First-principles data

DFT-PBEsol run on MnCoZn₄ (Immm), constrained to the MnRuZn₄ lattice finished: calculated band gap = 0.00 eV
hybrid DFT (HSE06) run on Rh₃AgCu₄ (Cm) finished: calculated band gap = 0.00 eV
r2SCAN0 run on In₃Ga₂BP₆ (P3m1) finished: calculated band gap = 1.42 eV
rev-vdW-DF2 run on VSn₂PtSe₈ (P3̄m1) finished: calculated band gap = 0.00 eV
r2SCAN+D3(BJ) run on Al₆Se₅S (P3m1), at p = 1.5 GPa finished: calculated band gap = 1.35 eV
PBEsol+D3 run on zinc aluminate (P4̄2m), constrained to the CdAl₂O₄ lattice finished: calculated band gap = 2.31 eV
hybrid DFT (HSE06) run on WC-type ruthenium monoboride, under uniaxial strain of +1.6% in the [112̄0] direction finished: calculated band gap = 0.00 eV
hybrid DFT (HSE06) run on CsTlIn₂ICl₃ (Pm) finished: calculated band gap = 3.10 eV